## reaction Mo(PhMe)2(g) + 14 O2(g) → Mo(s) + 14 CO2(g) + 8 H2(g)
rev-vdW-DF2 results
remark: this method missed its lab check, putting depositions too far uphill
ΔE_rxn (electronic): -55.26 eV
ΔrG at 200 °C, pi = 1 bar for every gas: -60.04 eV
ΔrG at 300 °C, pi = 1 bar for every gas: -60.83 eV
ΔrG at 400 °C, pi = 1 bar for every gas: -61.64 eV

## the reaction Rh(CH2CHCH2)3(g) + 29/3 O2(g) → Rh(s) + 9 CO2(g) + 37/6 H2(g) + 4/3 H2O(g)
r²SCAN+rVV10//rev-vdW-DF2 results
remark: this method missed its lab check, putting depositions too far uphill
ΔE_rxn (electronic): -38.59 eV
ΔrG at 200 °C, pi = 1 bar for every gas: -42.49 eV
ΔrG at 300 °C, pi = 1 bar for every gas: -43.13 eV
ΔrG at 400 °C, pi = 1 bar for every gas: -43.80 eV

## reaction Ru(CH2CHCHCH2)(CO)3(g) + 3 CH3OH(g) → Ru(s) + CH2CHCHCH2(g) + 6 HCHO(g)
RPBE//rev-vdW-DF2 results
remark: this method missed its lab check, putting depositions too far uphill
ΔE_rxn (electronic): 4.64 eV
ΔrG at 200 °C, pi = 1 bar for every gas: 2.02 eV
ΔrG at 300 °C, pi = 1 bar for every gas: 1.57 eV
ΔrG at 400 °C, pi = 1 bar for every gas: 1.14 eV